Within PBEsol + Boltzmann transport, LiRh₃ [Imm2, #44] (remark: the same calculation in r2SCAN missed its lab check) is found to have an electrical resistivity due to phonon scattering at 295 K, current along a of 7.66 micro-ohm cm, a ρph along the b axis at 295 K of 18.4 micro-ohm cm, a ρph along the c axis at 295 K of 12.2 micro-ohm cm and a phonon-limited electrical resistivity at 295 K, averaged over directions of 11.2 micro-ohm cm.